Formula	Case	Functional	Remark	Site-projected s spin magnetisation (PAW sphere) [electrons]	n_p↑ − n_p↓ within the atomic PAW sphere [electrons]
amorphous InGaZnO4 with a low mass density of 5.53 g cm⁻³	O atom (neighbours Ga at 1.83 Å (which has 3 O), In at 2.18 Å (5 O), In at 2.19 Å (5 O); 2.8 Å from the defect) at an O vacancy holding one H (charge 0; as H on metal; the missing O was bonded to 1 In and 2 Ga; nearest metals Ga at 1.6 Å, In at 2.1 Å, Ga at 2.4 Å, In at 3.5 Å and Zn at 3.5 Å)	LAK on r2SCAN geometries	a learned potential made the glass; this form is never the stable one in HSE06	0.010	0.146